Simulation summary

When a sheet of GeSc2Se4 is calculated with LDA (remark: doubtful), the ionization energy is 5.5 eV.
We ran GGA-PBEsol on a sheet of GaB3N2P2 and found that its ionization energy is 5.1 eV.